Relaxed structures from a DFT study of these cases:
- an S vacancy with added F near the interface of amorphous Al2O3 on monolayer MoS2
- an S vacancy near the interface of amorphous Al2O3 on monolayer MoS2

They can include metastable forms and reference structures, such as a clean host or a free molecule. Learned potentials proposed many of the starting structures, and made any amorphous part.

A periodic cell (Al60FH8Mo16O94S31, charge -2, net moment 1 μB), relaxed in r2SCAN+rVV10:
210
Lattice="12.6898 0 0 0 10.9897 0 0 0 19.6064" pbc="T T T"
S 0.402 7.279 1.415
S 3.645 1.745 1.53
S 6.815 1.777 1.546
S 9.975 1.764 1.544
S 2.03 4.462 1.46
S 5.246 4.503 1.518
S 8.383 4.514 1.54
S 11.559 4.502 1.508
S 3.665 7.255 1.491
S 9.944 7.275 1.51
S 2.106 9.98 1.545
S 8.379 10.012 1.538
S 11.522 10.011 1.543
S 0.45 1.737 1.607
S 6.774 7.256 1.562
S 5.21 9.999 1.556
Mo 2.001 6.354 2.888
Mo 11.558 6.36 3.03
Mo 0.448 9.061 3.041
Mo 2.073 0.822 3.102
Mo 8.394 0.846 3.102
Mo 11.552 0.834 3.112
Mo 5.227 0.862 3.097
Mo 0.464 3.608 3.078
Mo 3.637 3.596 3.062
Mo 6.802 3.605 3.11
Mo 9.983 3.608 3.087
Mo 5.163 6.28 3.08
Mo 8.399 6.345 3.083
Mo 3.667 9.034 3.116
Mo 6.809 9.116 3.11
Mo 9.963 9.091 3.098
S 3.637 1.774 4.632
S 9.984 1.78 4.649
S 2.082 4.625 4.571
S 11.582 4.559 4.601
S 0.54 7.237 4.573
S 6.779 7.235 4.627
S 9.997 7.257 4.638
F 4.045 7.562 4.609
S 2.04 9.921 4.619
S 11.582 9.977 4.64
S 0.478 1.767 4.653
S 6.812 1.775 4.667
S 5.169 4.508 4.679
S 8.401 4.524 4.655
S 5.22 10.027 4.653
S 8.395 10.008 4.672
H 2.001 10.686 6.577
H 8.332 6.986 6.764
H 8.856 1.57 6.928
H 3.168 2.297 7.292
O 11.375 3.478 7.31
O 2.215 2.627 7.377
O 2.224 10.917 7.5
O 11.651 6.518 7.739
O 8.521 6.889 7.713
O 10.533 9.116 7.729
O 12.282 0.631 7.832
O 9.331 1.528 7.764
O 4.716 2.053 7.807
O 0.723 8.873 7.898
Al 11.085 1.966 8.025
O 6.684 4.554 8.032
O 3.91 4.821 8.053
O 1.079 5.321 8.069
Al 12.017 4.81 8.159
Al 10.232 7.502 8.196
Al 11.98 9.864 8.24
Al 1.262 1.331 8.254
Al 0.737 7.112 8.294
O 2.725 7.575 8.328
Al 5.284 3.614 8.39
Al 2.28 4.1 8.39
O 4.558 9.914 8.423
Al 2.475 9.371 8.46
Al 7.138 6.082 8.607
O 5.638 7.152 8.575
Al 5.182 0.62 8.686
Al 3.984 6.439 8.736
O 6.844 1.085 9.152
O 0.472 2.739 9.263
Al 5.527 8.745 9.35
Al 8.591 1.422 9.41
O 2.285 1.109 9.701
O 10.668 1.925 9.783
O 11.581 4.718 9.894
O 10.11 7.155 9.906
O 0.221 7.273 10.018
O 12.024 9.928 10.047
O 2.698 3.813 10.084
O 5.294 3.427 10.204
O 2.137 9.651 10.241
O 9.314 10.979 10.182
O 7.588 6.189 10.326
O 6.877 9.343 10.256
O 4.843 0.573 10.495
O 3.748 6.172 10.505
Al 1.696 2.503 10.627
O 8.022 2.564 10.664
Al 11.814 3.057 10.662
Al 11.532 6.299 10.743
Al 11.067 0.256 10.792
Al 3.118 0.151 10.933
Al 6.212 1.932 10.861
O 4.634 8.591 10.862
Al 0.556 8.813 10.908
Al 4.036 4.472 11.104
Al 8.206 10.065 11.13
Al 8.949 7.104 11.322
O 12.484 1.178 11.396
Al 3.423 7.567 11.607
Al 5.611 9.945 11.747
O 0.571 3.306 11.829
Al 6.841 5.596 11.803
O 9.172 8.793 11.852
O 7.038 0.168 12.016
O 2.567 1.673 12.117
Al 8.852 3.112 12.084
O 10.592 3.433 12.054
O 10.233 6.149 12.099
O 1.763 7.919 12.124
O 5.314 4.978 12.336
O 12.573 5.703 12.28
O 12.063 8.429 12.354
O 3.893 10.354 12.401
O 10.566 10.805 12.524
O 5.846 2.283 12.635
O 2.906 4.363 12.613
O 7.711 4.301 12.687
O 7.756 6.779 12.754
Al 0.696 1.609 12.869
Al 1.037 4.454 13.11
Al 10.967 4.874 13.09
Al 0.479 7.167 13.148
Al 10.549 9.099 13.054
O 8.797 1.794 13.222
O 6.205 9.013 13.18
O 4.031 7.144 13.261
Al 7.064 1.24 13.631
Al 3.205 2.707 13.633
O 1.36 0.039 13.688
Al 10.305 1.055 13.719
Al 6.051 3.81 13.743
Al 3.104 10.8 13.844
Al 3.472 5.582 13.976
O 11.987 1.557 14.102
O 1.475 2.858 14.145
Al 8.133 5.692 14.102
O 1.615 5.873 14.141
Al 4.92 8.371 14.168
O 12.204 4.347 14.335
O 9.651 4.743 14.313
O 4.296 3.892 14.546
O 9.464 8.619 14.485
O 3.728 1.258 14.625
O 12.147 7.148 14.693
O 6.855 2.598 14.837
O 6.575 5.243 14.796
Al 7.498 9.135 14.768
O 6.955 10.891 14.815
O 3.662 9.482 14.902
O 11.686 9.756 14.918
Al 0.258 10.942 15.055
O 9.772 0.445 15.236
Al 12.592 2.817 15.406
O 6.039 8.254 15.508
Al 0.054 5.632 15.693
O 3.771 6.007 15.708
O 8.474 6.531 15.725
Al 10.11 7.134 15.798
Al 12.556 8.37 16.008
Al 10.052 9.81 16.04
Al 9.893 4.339 16.055
O 1.187 9.586 16.066
O 0.525 1.262 16.244
O 10.805 2.819 16.262
Al 4.094 1.399 16.375
Al 4.274 4.414 16.439
O 11.002 5.67 16.404
O 8.267 9.613 16.435
O 0.667 4.105 16.525
Al 2.895 9.52 16.491
Al 6.985 2.737 16.605
Al 7.06 5.477 16.581
Al 7.078 0.004 16.667
Al 9.849 1.396 16.715
O 0.996 6.963 16.665
O 3.31 2.913 16.781
O 8.312 4.109 16.784
O 10.912 8.347 16.782
O 5.738 1.289 16.877
O 5.858 4.076 17.03
Al 2.712 6.639 17.005
O 3.018 0.173 17.175
O 8.154 1.432 17.16
Al 5.588 8.074 17.205
O 3.659 8.154 17.315
O 10.586 10.98 17.488
Al 1.976 3.732 17.619
Al 1.378 0.756 17.683
O 6.312 6.626 17.659
O 5.976 9.769 17.719
O 2.962 5.141 17.877
H 11.346 10.809 18.078
H 5.577 10.143 18.517
O 0.378 10.649 18.537
O 1.512 2.313 18.574
H 1.05 2.295 19.448
H 0.61 10.23 19.37

A periodic cell (Al60FH8Mo16O94S31, charge -2, net moment 1 μB), relaxed in r2SCAN+rVV10:
210
Lattice="12.6898 0 0 0 10.9897 0 0 0 19.6064" pbc="T T T"
S 5.165 4.513 1.432
S 6.793 7.322 1.437
S 3.577 1.803 1.516
S 6.743 1.795 1.505
S 9.922 1.815 1.528
S 1.96 4.592 1.536
S 8.338 4.555 1.5
S 11.511 4.564 1.523
S 0.401 7.297 1.527
S 3.558 7.298 1.483
S 9.916 7.327 1.502
S 5.167 10.067 1.482
S 8.342 10.066 1.506
S 11.481 10.062 1.54
S 0.379 1.837 1.606
S 2.021 10.018 1.561
Mo 5.198 6.378 2.895
Mo 6.737 3.637 3.038
Mo 3.585 3.658 3.049
Mo 8.325 6.401 3.037
Mo 6.753 9.135 3.042
Mo 1.998 0.906 3.079
Mo 5.163 0.881 3.072
Mo 8.325 0.896 3.07
Mo 11.491 0.891 3.106
Mo 0.398 3.682 3.123
Mo 9.918 3.657 3.072
Mo 1.977 6.422 3.1
Mo 11.479 6.399 3.068
Mo 0.356 9.117 3.086
Mo 3.694 9.086 3.054
Mo 9.909 9.153 3.084
S 3.588 1.821 4.608
S 6.732 1.823 4.626
S 9.902 1.829 4.628
S 5.139 4.648 4.565
S 8.308 4.571 4.604
S 11.481 4.598 4.632
S 0.363 7.296 4.633
S 6.66 7.294 4.578
S 9.88 7.314 4.626
F 3.09 7.486 4.571
S 2.034 10.005 4.558
S 8.311 10.052 4.627
S 0.41 1.816 4.657
S 2.037 4.599 4.652
S 5.196 10.012 4.661
S 11.493 10.051 4.659
H 2.063 10.677 6.561
H 8.36 6.97 6.764
H 8.895 1.554 6.925
H 3.188 2.278 7.294
O 11.399 3.458 7.313
O 2.234 2.606 7.38
O 2.251 10.895 7.495
O 11.668 6.499 7.739
O 8.539 6.869 7.714
O 10.553 9.096 7.73
O 12.306 0.611 7.834
O 9.361 1.507 7.766
O 4.733 2.032 7.808
O 0.743 8.854 7.899
Al 11.114 1.948 8.034
O 6.699 4.534 8.032
O 3.925 4.798 8.057
O 1.097 5.302 8.073
Al 12.035 4.792 8.162
Al 10.25 7.483 8.198
Al 12 9.845 8.242
Al 1.286 1.307 8.253
Al 0.759 7.094 8.296
O 2.743 7.554 8.331
Al 5.301 3.593 8.394
Al 2.296 4.077 8.395
O 4.578 9.891 8.424
Al 2.496 9.351 8.458
Al 7.155 6.061 8.606
O 5.654 7.131 8.575
Al 5.201 0.598 8.684
Al 4.001 6.416 8.74
O 6.863 1.065 9.15
O 0.491 2.719 9.264
Al 8.609 1.401 9.408
Al 5.546 8.724 9.351
O 2.304 1.087 9.703
O 10.692 1.906 9.789
O 11.599 4.701 9.896
O 10.128 7.137 9.908
O 0.239 7.255 10.018
O 12.043 9.91 10.048
O 2.715 3.791 10.088
O 5.312 3.405 10.206
O 2.157 9.631 10.24
O 9.335 10.96 10.182
O 7.607 6.169 10.325
O 6.896 9.323 10.256
O 4.863 0.551 10.494
O 3.766 6.151 10.508
Al 1.712 2.479 10.629
O 8.042 2.544 10.662
Al 11.833 3.042 10.665
Al 11.551 6.283 10.745
Al 11.089 0.238 10.794
Al 3.137 0.13 10.934
Al 6.231 1.91 10.862
O 4.654 8.571 10.864
Al 0.576 8.795 10.909
Al 4.053 4.451 11.107
Al 8.225 10.047 11.13
Al 8.967 7.086 11.323
O 12.51 1.157 11.399
Al 3.442 7.548 11.609
Al 5.63 9.927 11.747
O 0.589 3.288 11.831
Al 6.86 5.576 11.802
O 9.19 8.776 11.853
O 7.056 0.151 12.014
O 2.586 1.654 12.12
Al 8.87 3.093 12.083
O 10.611 3.417 12.055
O 10.251 6.133 12.101
O 1.782 7.901 12.125
O 5.333 4.958 12.336
O 12.591 5.687 12.28
O 12.082 8.412 12.355
O 3.911 10.334 12.403
O 10.586 10.787 12.525
O 5.865 2.265 12.636
O 2.924 4.346 12.616
O 7.73 4.282 12.687
O 7.773 6.761 12.753
Al 0.716 1.59 12.874
Al 1.055 4.437 13.11
Al 10.984 4.857 13.091
Al 0.498 7.15 13.149
Al 10.567 9.081 13.053
O 8.816 1.776 13.222
O 6.223 8.997 13.181
O 4.05 7.127 13.264
Al 7.083 1.224 13.632
Al 3.224 2.691 13.636
O 1.38 0.023 13.695
Al 10.324 1.038 13.721
Al 6.07 3.793 13.743
Al 3.123 10.784 13.846
Al 3.49 5.565 13.98
O 12.005 1.541 14.105
O 1.493 2.842 14.146
Al 8.15 5.676 14.103
O 1.632 5.856 14.142
Al 4.938 8.356 14.17
O 12.221 4.331 14.334
O 9.668 4.727 14.314
O 4.315 3.876 14.548
O 9.485 8.602 14.486
O 3.747 1.242 14.627
O 12.168 7.135 14.694
O 6.875 2.582 14.838
O 6.593 5.226 14.796
Al 7.518 9.119 14.77
O 6.974 10.875 14.816
O 3.681 9.468 14.907
O 11.706 9.743 14.925
Al 0.279 10.927 15.064
O 9.791 0.43 15.238
Al 12.608 2.803 15.407
O 6.059 8.238 15.508
Al 0.072 5.619 15.692
O 3.788 5.991 15.712
O 8.491 6.516 15.726
Al 10.127 7.12 15.8
Al 12.575 8.355 16.012
Al 10.073 9.795 16.044
Al 9.911 4.325 16.056
O 1.205 9.572 16.076
O 0.546 1.253 16.248
O 10.823 2.805 16.263
Al 4.113 1.383 16.377
Al 4.292 4.399 16.442
O 11.02 5.657 16.402
O 8.287 9.596 16.436
O 0.683 4.092 16.523
Al 2.914 9.508 16.497
Al 7.004 2.721 16.606
Al 7.078 5.461 16.581
Al 9.868 1.381 16.717
O 1.014 6.947 16.668
Al 7.097 10.978 16.669
O 3.327 2.897 16.781
O 8.33 4.094 16.785
O 10.93 8.331 16.786
O 5.757 1.273 16.878
O 5.877 4.06 17.031
Al 2.73 6.625 17.012
O 3.036 0.162 17.18
O 8.173 1.417 17.162
Al 5.607 8.06 17.204
O 3.679 8.14 17.318
O 10.606 10.967 17.49
Al 1.993 3.72 17.612
Al 1.398 0.753 17.69
O 6.327 6.61 17.659
O 5.994 9.755 17.718
O 2.979 5.125 17.881
H 11.367 10.799 18.083
H 5.592 10.133 18.513
O 0.391 10.657 18.549
O 1.529 2.313 18.584
H 1.029 2.307 19.438
H 0.652 10.241 19.379

A periodic cell (Al60FH8Mo16O94S31, charge -2, net moment 1 μB), relaxed in r2SCAN+rVV10:
210
Lattice="12.6898 0 0 0 10.9897 0 0 0 19.6064" pbc="T T T"
S 3.714 1.73 1.522
S 6.896 1.735 1.54
S 0.504 7.209 1.516
S 3.723 7.186 1.522
S 2.089 9.986 1.48
S 5.347 9.993 1.461
S 0.496 1.734 1.609
S 10.044 1.736 1.565
S 2.12 4.489 1.56
S 5.314 4.484 1.576
S 8.464 4.481 1.578
S 11.635 4.485 1.56
S 6.848 7.175 1.587
S 10.018 7.216 1.583
S 8.462 9.955 1.555
S 11.582 9.962 1.569
Mo 3.732 9.078 2.915
Mo 2.124 0.801 3.074
Mo 5.301 0.799 3.068
Mo 8.457 0.8 3.108
Mo 11.617 0.799 3.124
Mo 3.732 3.535 3.104
Mo 6.894 3.536 3.13
Mo 0.527 3.568 3.12
Mo 10.055 3.572 3.127
Mo 8.443 6.295 3.149
Mo 11.641 6.318 3.114
Mo 2.094 6.386 3.065
Mo 0.515 9.043 3.075
Mo 6.861 9.047 3.092
Mo 10.032 9.054 3.135
Mo 5.259 6.274 3.159
S 3.713 1.688 4.628
S 2.134 4.527 4.619
F 3.799 6.722 4.62
S 2.182 9.871 4.564
S 5.225 9.899 4.605
S 0.546 1.708 4.666
S 6.866 1.687 4.672
S 10.045 1.727 4.664
S 5.3 4.426 4.679
S 8.467 4.459 4.701
S 11.653 4.504 4.658
S 6.832 7.238 4.705
S 10.05 7.222 4.687
S 0.568 7.258 4.684
S 8.433 9.961 4.673
S 11.649 9.957 4.67
H 2.028 10.708 6.541
H 8.286 7.047 6.769
H 8.822 1.562 6.922
H 3.155 2.305 7.284
O 11.341 3.488 7.311
O 2.201 2.635 7.363
O 2.203 10.926 7.477
O 11.629 6.525 7.73
O 8.496 6.912 7.709
O 10.511 9.126 7.716
O 12.258 0.642 7.82
O 9.303 1.533 7.754
O 4.699 2.066 7.794
O 0.7 8.884 7.886
Al 11.057 1.972 8.014
O 6.667 4.566 8.022
O 3.892 4.83 8.04
O 1.058 5.328 8.055
Al 1.24 1.341 8.234
Al 11.996 4.817 8.155
Al 10.211 7.511 8.185
Al 11.958 9.875 8.226
Al 0.715 7.121 8.277
O 2.704 7.586 8.307
Al 5.266 3.627 8.381
Al 2.263 4.11 8.374
Al 2.45 9.382 8.441
O 4.54 9.926 8.405
Al 7.117 6.095 8.597
O 5.616 7.164 8.56
Al 5.162 0.63 8.671
Al 3.963 6.45 8.718
O 6.822 1.097 9.142
O 0.451 2.75 9.247
Al 5.505 8.758 9.334
Al 8.568 1.433 9.402
O 2.26 1.116 9.684
O 10.644 1.935 9.772
O 11.561 4.729 9.888
O 10.091 7.166 9.896
O 0.202 7.283 10.002
O 12.002 9.939 10.033
O 2.679 3.823 10.069
O 9.292 -0.001 10.171
O 5.274 3.438 10.193
O 6.854 9.355 10.242
O 2.116 9.66 10.223
O 7.567 6.201 10.316
O 4.819 0.584 10.48
O 3.726 6.184 10.488
Al 1.674 2.513 10.609
O 8 2.577 10.652
Al 11.792 3.066 10.65
Al 11.513 6.312 10.732
Al 11.046 0.266 10.779
Al 6.19 1.942 10.849
O 4.611 8.604 10.845
Al 3.094 0.161 10.917
Al 0.535 8.823 10.892
Al 4.014 4.484 11.089
Al 8.182 10.076 11.118
Al 8.929 7.115 11.31
O 12.461 1.191 11.383
Al 3.402 7.58 11.59
Al 5.587 9.958 11.73
O 0.551 3.318 11.814
Al 6.82 5.61 11.792
O 9.149 8.805 11.839
O 7.014 0.182 12
O 10.571 3.444 12.043
O 2.545 1.684 12.101
Al 8.83 3.125 12.072
O 10.212 6.161 12.089
O 1.742 7.932 12.109
O 5.292 4.992 12.323
O 12.553 5.716 12.266
O 12.042 8.44 12.339
O 3.869 10.364 12.387
O 10.546 10.815 12.511
O 5.823 2.296 12.623
O 2.885 4.375 12.598
O 7.689 4.313 12.675
O 7.735 6.791 12.743
Al 0.676 1.622 12.855
Al 10.528 9.109 13.038
Al 1.017 4.466 13.094
Al 10.946 4.885 13.077
Al 0.46 7.18 13.134
O 8.776 1.805 13.208
O 4.01 7.158 13.245
O 6.183 9.027 13.163
Al 7.042 1.253 13.617
Al 3.186 2.719 13.618
O 1.34 0.053 13.676
Al 10.285 1.068 13.704
Al 6.031 3.823 13.729
Al 3.083 10.813 13.831
Al 3.453 5.595 13.96
O 11.967 1.571 14.089
O 1.455 2.872 14.129
Al 8.112 5.704 14.09
O 1.596 5.885 14.126
Al 4.899 8.386 14.153
O 12.183 4.361 14.32
O 9.629 4.754 14.3
O 4.276 3.906 14.53
O 9.448 8.629 14.471
O 3.708 1.271 14.61
O 12.13 7.164 14.678
O 6.836 2.612 14.822
O 6.555 5.256 14.784
Al 7.479 9.148 14.753
O 6.934 10.903 14.799
O 3.643 9.497 14.891
O 11.668 9.772 14.909
Al 0.24 10.958 15.045
O 9.753 0.459 15.221
Al 12.571 2.833 15.391
O 6.02 8.267 15.491
Al 0.034 5.647 15.677
O 3.753 6.023 15.692
O 8.454 6.544 15.712
Al 10.089 7.15 15.784
Al 9.873 4.354 16.042
Al 12.537 8.385 15.995
Al 10.035 9.825 16.028
O 1.168 9.601 16.058
O 0.508 1.282 16.231
O 10.785 2.834 16.248
Al 4.074 1.412 16.361
Al 4.255 4.429 16.423
O 10.982 5.686 16.387
O 8.249 9.627 16.418
O 0.646 4.12 16.509
Al 2.876 9.537 16.481
Al 6.965 2.751 16.59
Al 7.04 5.491 16.569
Al 7.058 0.018 16.651
Al 9.829 1.41 16.7
O 0.976 6.977 16.651
O 3.29 2.927 16.762
O 8.292 4.123 16.772
O 10.893 8.36 16.77
O 5.719 1.304 16.861
O 5.838 4.09 17.017
Al 2.693 6.654 16.99
O 8.134 1.446 17.145
O 2.996 0.191 17.163
Al 5.569 8.088 17.187
O 3.639 8.168 17.304
O 10.564 0.006 17.476
Al 1.958 3.749 17.596
O 6.293 6.642 17.647
Al 1.359 0.781 17.672
O 5.956 9.782 17.698
O 2.942 5.155 17.859
H 11.335 10.832 18.057
H 5.608 10.136 18.53
O 0.343 10.686 18.523
O 1.499 2.339 18.565
H 1.052 2.317 19.447
H 0.577 10.271 19.359

A periodic cell (Al60FH8Mo16O94S31, charge -1), relaxed in r2SCAN+rVV10:
210
Lattice="12.6898 0 0 0 10.9897 0 0 0 19.6064" pbc="T T T"
S 0.325 7.236 1.411
S 3.574 1.725 1.542
S 9.899 1.73 1.546
S 1.952 4.415 1.478
S 8.303 4.481 1.545
S 11.484 4.458 1.511
S 3.576 7.208 1.501
S 9.869 7.237 1.511
S 8.304 9.983 1.534
S 11.45 9.979 1.532
S 0.38 1.704 1.601
S 6.729 1.758 1.554
S 5.155 4.519 1.562
S 6.708 7.21 1.554
S 2.044 9.944 1.559
S 5.131 9.963 1.551
Mo 1.916 6.302 2.881
Mo 11.484 6.32 3.03
Mo 0.37 9.025 3.034
Mo 2.002 0.796 3.107
Mo 5.153 0.825 3.104
Mo 8.311 0.82 3.101
Mo 11.482 0.799 3.109
Mo 0.387 3.563 3.09
Mo 3.551 3.575 3.082
Mo 6.727 3.588 3.124
Mo 9.903 3.573 3.091
Mo 5.12 6.35 3.126
Mo 8.325 6.312 3.095
Mo 3.605 8.973 3.111
Mo 6.737 9.06 3.099
Mo 9.892 9.06 3.091
S 3.567 1.741 4.643
S 9.905 1.741 4.648
S 11.5 4.521 4.607
S 1.992 4.591 4.589
S 0.46 7.202 4.567
S 9.934 7.227 4.634
F 3.972 7.434 4.574
S 1.971 9.875 4.603
S 11.509 9.943 4.634
S 0.403 1.726 4.661
S 6.733 1.745 4.67
S 5.101 4.512 4.671
S 8.33 4.49 4.669
S 6.746 7.23 4.657
S 5.149 9.972 4.653
S 8.319 9.975 4.662
H 2.004 10.647 6.564
H 8.356 6.967 6.76
H 9.035 1.835 7.009
H 3.206 2.326 7.292
O 11.388 3.506 7.328
O 2.241 2.635 7.36
O 2.289 10.905 7.457
O 11.662 6.581 7.695
O 8.531 6.889 7.71
O 10.55 9.15 7.67
O 12.351 0.639 7.83
O 9.448 1.607 7.848
O 4.726 2.037 7.782
O 0.762 8.894 7.864
O 6.659 4.553 8.016
Al 11.229 2.014 8.139
O 3.871 4.788 8.102
Al 12.014 4.887 8.106
O 1.082 5.339 8.061
Al 1.34 1.31 8.224
Al 10.239 7.549 8.181
Al 12.006 9.87 8.213
Al 0.78 7.14 8.287
O 2.741 7.571 8.313
Al 5.263 3.603 8.395
O 4.563 9.889 8.434
Al 2.218 4.062 8.46
Al 2.527 9.373 8.456
Al 7.139 6.073 8.602
O 5.634 7.134 8.584
Al 5.171 0.607 8.684
Al 3.975 6.416 8.754
O 6.842 1.066 9.123
O 0.504 2.759 9.223
Al 8.561 1.395 9.394
Al 5.546 8.726 9.368
O 2.365 1.101 9.664
O 11.585 4.826 9.847
O 10.858 1.927 9.906
O 10.12 7.221 9.893
O 0.257 7.307 10.002
O 12.032 9.9 10.005
O 2.647 3.766 10.15
O 9.373 0.03 10.169
O 5.274 3.391 10.196
O 6.911 9.34 10.246
O 2.179 9.647 10.233
O 7.617 6.191 10.309
O 4.873 0.545 10.501
O 3.725 6.161 10.519
Al 1.639 2.393 10.646
O 8.035 2.567 10.633
Al 11.808 3.257 10.649
Al 11.547 6.396 10.742
Al 11.217 0.284 10.803
Al 3.143 0.141 10.945
Al 6.216 1.923 10.856
O 4.672 8.566 10.892
Al 0.592 8.847 10.899
Al 4.014 4.451 11.106
Al 8.252 10.093 11.098
Al 8.956 7.144 11.314
O 0.139 0.938 11.384
Al 3.441 7.555 11.632
O 0.516 3.251 11.835
Al 6.856 5.607 11.781
Al 5.648 9.945 11.75
O 9.193 8.829 11.854
O 7.075 0.172 12.001
O 10.585 3.519 12.018
O 2.626 1.671 12.136
Al 8.864 3.121 12.055
O 10.256 6.216 12.095
O 1.782 7.932 12.137
O 5.335 4.966 12.293
O 12.589 5.704 12.25
O 12.075 8.425 12.321
O 3.927 10.347 12.42
O 10.648 10.838 12.5
O 5.885 2.28 12.625
O 2.895 4.382 12.636
O 7.729 4.312 12.674
O 7.761 6.794 12.736
Al 0.762 1.549 12.904
Al 10.58 9.125 13.041
Al 1.025 4.435 13.094
Al 10.97 4.928 13.084
Al 0.482 7.172 13.134
O 8.838 1.807 13.202
O 6.231 9.019 13.188
O 4.034 7.133 13.312
Al 7.102 1.245 13.621
Al 3.227 2.706 13.617
Al 10.337 1.058 13.712
Al 6.102 3.816 13.695
O 1.429 0.036 13.771
Al 3.166 10.82 13.873
Al 3.415 5.595 14.011
O 12.018 1.557 14.083
O 1.498 2.857 14.137
Al 8.138 5.724 14.097
O 1.582 5.881 14.143
Al 4.939 8.39 14.172
O 12.206 4.347 14.309
O 9.663 4.789 14.305
O 4.352 3.886 14.494
O 9.48 8.65 14.47
O 3.763 1.29 14.656
O 12.115 7.148 14.669
O 6.897 2.615 14.822
O 6.584 5.253 14.798
Al 7.517 9.14 14.762
O 6.972 10.903 14.807
O 3.695 9.497 14.932
O 11.72 9.753 14.9
Al 0.287 10.934 15.092
O 9.793 0.438 15.219
Al 12.616 2.825 15.39
O 6.056 8.243 15.507
Al 0.08 5.638 15.67
O 8.493 6.565 15.712
O 3.68 5.889 15.798
Al 10.155 7.128 15.761
Al 9.934 4.343 16.035
Al 12.566 8.37 15.998
Al 10.057 9.802 16.028
O 1.187 9.603 16.134
O 10.828 2.816 16.233
O 0.528 1.278 16.255
Al 4.42 4.342 16.276
Al 4.106 1.43 16.41
O 11.032 5.668 16.399
O 8.273 9.622 16.434
O 0.701 4.11 16.487
Al 2.907 9.525 16.51
Al 7.043 2.75 16.59
Al 7.117 5.506 16.586
O 0.99 6.99 16.628
Al 7.092 0.017 16.654
Al 9.878 1.393 16.694
O 3.369 2.998 16.814
O 8.359 4.128 16.776
O 10.921 8.348 16.768
O 5.762 1.314 16.881
O 5.926 4.087 17.041
O 8.186 1.438 17.148
Al 2.672 6.622 17.104
O 3.03 0.197 17.197
Al 5.6 8.076 17.201
O 3.668 8.142 17.319
O 10.603 10.978 17.475
Al 1.993 3.809 17.632
Al 1.383 0.784 17.691
O 6.351 6.643 17.67
O 5.975 9.784 17.701
H 11.363 10.815 18.069
O 2.711 5.268 18.162
H 5.513 10.193 18.444
O 1.544 2.351 18.565
O 0.365 10.734 18.597
H 0.638 10.191 19.339
H 1.055 2.352 19.415
